Simulation summary

[r2SCAN+rVV10] a free-standing (001) film of 6 cation layers cut from antipolar orthorhombic (Pbca) Hf0.5Zr0.5O2, indexed on a 10.0 × 5.2 × 5.1 Å cell, Hf and Zr in alternate planes, with 2 × (O replaced by NH) on each face per 53 Å² cell (remark: not checked against measurements): mean bond length of NH2 bound to 2 cations (at the surface) = 2.25 Å, mean Bader charge of NH2 bound to 2 cations (at the surface) = -0.59 e, mean bond length of O bound to 2 cations (at the surface) = 2.00 Å, mean Bader charge of O bound to 2 cations (at the surface) = -1.25 e, mean bond length of O bound to 3 cations (at the surface) = 2.15 Å, mean Bader charge of O bound to 3 cations (at the surface) = -1.35 e